Hf$_{2}$S$_{2}$Se$_{4}$Sn (P3m1), ε$_{biax}$ = -3% in the (0001) plane
functional: optB88-vdW
average volume per atom: 23.8 A^3/atom

TiCo2In (Fm-3m)
functional: r2SCAN meta-GGA
remark: doubtful
average volume per atom: 13.8 A^3/atom